{"compound": "MgZn2(AsO4)2", "space_group": "P21/c", "system": "As vacancy, in the growth that favours it most", "method": "r²SCAN with HSE06 band edges", "formation energy at the VBM for charge state +3 [eV]": 2.54, "formation energy at the VBM for charge state +2 [eV]": 2.58, "formation energy at the VBM for charge state +1 [eV]": 4.54, "formation energy at the VBM for charge state 0 [eV]": 6.52, "formation energy at the VBM for charge state -1 [eV]": 9.11, "formation energy at the VBM for charge state -2 [eV]": 11.90}
{"compound": "Ca₆HfO₈", "space_group": "Fm3̄m", "system": "antisite calcium on the hafnium sublattice (Ca_Hf)", "method": "HSE06", "remark": "further charges may be stable", "(2-/-) double acceptor level above the valence band [eV]": 1.46, "(2-/-) double acceptor level below the conduction band [eV]": 4.39}
{"compound": "SrErCuS₃", "space_group": "Cmcm", "system": "(011) slab, Cu termination above S", "method": "r2SCAN", "surface energy σ [J m-2]": 0.61}
{"compound": "scheelite-type YVO4", "space_group": "I41/a", "system": "(001) surface, ending in 2 O over YV, from the bulk band edges", "method": "HSE06", "electron affinity [eV]": 3.91}
{"compound": "Cr₅Si₃", "space_group": "I4/mcm", "system": "dilute boron-on-silicon substitution (B_Si)", "method": "r2SCAN", "remark": "with a chemical potential of -0.35 eV for the replaced atom", "solution energy relative to the elemental solute [eV]": -0.23}
{"compound": "CaLaAgTe3", "space_group": "P21/m", "system": "La on Ca's site", "method": "DD-RSH-CAM", "(0/+) donor level above the valence band [eV]": 1.35, "(0/+) donor level below the conduction band [eV]": 0.03}
{"compound": "SrWON₂", "space_group": "P1", "system": "lithium-on-strontium substitution (Li_Sr), lattice site 1a (0.74 0.77 0.75), host decomposition products as atomic reservoirs", "method": "r²SCAN with HSE06 band edges", "formation energy at the VBM for charge state 0 [eV]": 3.60, "formation energy at the VBM for charge state -1 [eV]": 3.60}
{"compound": "CoC4N6", "space_group": "Pnnm", "system": "(010) surface, ending in N over 2 C", "method": "r2SCAN", "energy of occupied surface states above the valence band maximum [eV]": 0.16, "mean tensile surface stress (τ11 + τ22)/2 [N/m]": 0.3}
{"compound": "ZnMnSiO₄", "space_group": "Cmcm", "system": "(110) slab, a half-occupied layer of Mn termination above 3 O, from the bulk band edges", "method": "r²SCAN+U", "valence band maximum below the vacuum level [eV]": 4.47}
{"compound": "Bi₅Fe₂O₁₂", "space_group": "C2/m", "system": "(111̄) slab, Bi termination above 3 O", "method": "r2SCAN", "Δz of surface Bi (positive away from the slab center) [angstrom]": 0.04}
{"compound": "MnPt₃O₆", "space_group": "Cmmm", "method": "r2SCAN", "magnetization M [μ_B/atom]": 0.00}
{"compound": "α-lithium orthoborate", "system": "oxygen interstitial (Oᵢ)", "method": "r²SCAN with HSE06 band edges", "remark": "further charges may be stable", "(0/+) donor level above the valence band [eV]": 0.66, "(0/+) donor level below the conduction band [eV]": 6.61, "(2-/0) transition level above the valence band [eV]": 3.17, "(2-/0) transition level below the conduction band [eV]": 4.10}
{"compound": "MnPdTe₂", "space_group": "R3m", "method": "r²SCAN+rVV10", "density of states at the Fermi level with spin-orbit coupling [per eV per atom]": 0.42}
{"compound": "perovskite strontium hafnium sulfide", "space_group": "Pnma", "system": "(001) slab, 2 S termination above S", "method": "r2SCAN", "Δz of surface S (positive away from the slab center) [angstrom]": -0.05}
{"compound": "alpha-quartz germanium dioxide", "space_group": "P3₁21", "system": "complex formed by an oxygen vacancy defect and an oxygen vacancy defect (Vac_O–Vac_O)", "method": "PBE0", "remark": "v_O–v_O(+2) may not be converged", "pair binding energy (positive = bound) for (Vac_O-Vac_O)²⁺ from Vac_O⁰ + Vac_O²⁺ [eV]": 0.57}
{"compound": "LaPt₂Cu₃", "space_group": "Cmmm", "system": "(110) slab, Cu termination above PtCu", "method": "r2SCAN", "vacuum work function [eV]": 4.65}
{"compound": "γ-lithium thiophosphate", "system": "(100) slab, Li termination above S", "method": "r2SCAN", "Δz of surface Li (positive away from the slab center) [angstrom]": -0.19}
{"compound": "LaV2O6(IO3)", "space_group": "Pbcm", "system": "F on O's site, site 4d at 0.48 1.0 0.25", "method": "r²SCAN with HSE06 band edges", "(0/+) donor level above the valence band [eV]": 3.00, "(0/+) donor level below the conduction band [eV]": 0.95, "(-/0) acceptor level above the valence band [eV]": 3.09, "(-/0) acceptor level below the conduction band [eV]": 0.86}
{"compound": "AgSn2Sb3", "space_group": "Cc", "system": "(010) surface, ending in AgSnSb2 over Sn2Sb2", "method": "r²SCAN+rVV10", "mean tensile surface stress (τ11 + τ22)/2 [N/m]": 0.1}
{"compound": "Sr3Ga2P4", "space_group": "C2/c", "system": "Sr vacancy, site 8f at 0.12 0.37 0.54, in the growth that favours it most", "method": "r²SCAN with HSE06 band edges", "remark": "further charges may be stable", "formation energy at the VBM for charge state +2 [eV]": 2.30, "formation energy at the VBM for charge state +1 [eV]": 2.45, "formation energy at the VBM for charge state 0 [eV]": 2.57, "formation energy at the VBM for charge state -2 [eV]": 2.81}
{"compound": "RhTe₆I₃", "space_group": "R3̄c", "system": "fluorine-on-iodine substitution (F_I)", "method": "r²SCAN+rVV10 with HSE06 band edges", "(2-/0) transition level above the valence band [eV]": 1.41, "(2-/0) transition level below the conduction band [eV]": 0.02}
{"compound": "GaAl3Sb4", "space_group": "P-43m", "system": "O on Sb's site", "method": "HSE06", "remark": "further charges may be stable", "(-/+) transition level above the valence band [eV]": 0.77, "(-/+) transition level below the conduction band [eV]": 0.36}
{"compound": "PbY2I2", "space_group": "R-3m", "method": "HSE06", "theoretical single-layer band gap [eV]": 0.44}
{"compound": "MgPdSi", "space_group": "P21/c", "system": "(001) surface, ending in Pd over Mg", "method": "r2SCAN", "Δz of surface Pd (positive away from the slab center) [angstrom]": -0.16}
{"compound": "BaGa2Se4", "space_group": "Cccm", "system": "interstitial Se, in the growth that favours it most", "method": "r²SCAN+rVV10 with HSE06 band edges", "formation energy with the Fermi level at midgap [eV]": 0.85}
{"compound": "In3SbTe2", "space_group": "Immm", "system": "(011) surface, ending in half a plane of In over Te, In and Sb", "method": "r²SCAN+rVV10", "surface energy σ [J m-2]": 0.51}
{"compound": "La₆MoO₁₂", "space_group": "R3̄", "system": "lanthanum vacancy defect (Vac_La)", "method": "r²SCAN with HSE06 band edges", "remark": "further charges may be stable", "number of unpaired electrons (q = +3)": 0.00, "number of unpaired electrons (q = +2)": 1, "number of unpaired electrons (q = 0)": 1, "number of unpaired electrons (q = -3)": 0.00}
{"compound": "IGZO", "space_group": "P2/m", "system": "complex formed by an aluminum-on-gallium substitution and a tin-on-gallium substitution (Al_Ga–Sn_Ga), chemically ordered alloy", "method": "HSE06", "pair binding energy (positive = bound) for Fermi energy at the valence band edge [eV]": 0.02, "pair binding energy (positive = bound) for Fermi energy at mid-gap [eV]": 0.02, "pair binding energy (positive = bound) for Fermi energy at the conduction band edge [eV]": 0.02, "pair binding energy (positive = bound) for neutral pair from neutral constituents [eV]": 0.02}
{"compound": "Ag₂CdSiSeS₃", "space_group": "Cm", "system": "(110) slab, a half-occupied layer of Se termination above Cd, from the bulk band edges", "method": "r2SCAN", "valence band maximum below the vacuum level [eV]": 5.48}
{"compound": "hexagonal barium aluminate", "space_group": "P6₃", "system": "(101̄1) slab, O termination above 2 O, from the bulk band edges", "method": "r2SCAN", "valence band maximum below the vacuum level [eV]": 6.15}
{"compound": "CoPO₃F·3H₂O", "space_group": "P1̄", "system": "(101) slab, O termination above FH", "method": "r²SCAN+U+rVV10", "mean tensile surface stress (τ11 + τ22)/2 [N/m]": 0.4}
{"compound": "Ti₀.₇₅V₀.₂₅O₂", "space_group": "Pmma", "system": "randomly mixed alloy", "method": "r²SCAN+U", "alloy mixing energy E_mix [meV/atom]": 9.5, "regular-solution interaction parameter [eV per shared site]": 0.153, "net spin magnetic moment per atom [μ_B/atom]": 0.08, "crystal density [g/cm3]": 4.33, "excess volume relative to Vegard's law [%]": 0.1}